First-principles data

W-Rh compound WRh (#123); LDA; atomic volume: 14.2 Å^3/atom
Sc2TiAlN (P4/mmm); HSE06; theoretical Eg: 0.00 eV
Ta-Nb-Au compound TaNb₂Au₃ (#123); HSE06; electronic density of states near the Fermi level (within about 0.2 eV): 0.547 states/eV per atom
alpha′-Ag₃In (#221), +3.38% shear, axes [001] and [110]; HISS; lowest optical-branch frequency at the BZ center (negative for an imaginary mode): 93.27 cm^-1
Pd-In-Ti compound Pd₂InTi (#123); PBEsol; E_f: -0.58 eV/atom
Sc3GaAl2N6 (P-3m1); PBEsol; Debye temperature (elastic): 832.1 K
strontium magnesium bismuth hydride SrMgBiH (#129); DD-r2SCANH; theoretical lowest direct bandgap: 1.817 eV
ordered Sr₀.₇₅Ca₀.₂₅O (#65); AM05; atomic volume: 16.3 Å^3/atom